formula; space group; system; theory; result
CaPdHg5; P4/mmm, tetragonal; (102) surface plane; DFT-r2SCAN; surface energy σ 0.54 J/m²
Ti4SnC3; P63/mmc, hexagonal; -; DFT-r2SCAN; computed VBM–CBM gap 0.00 eV